First-principles data

crystal, space group, theory, net moment [μB/atom]
calcium niobium oxide (CaNb3O6), "Immm, No. 71", r2SCAN+rVV10, 0.0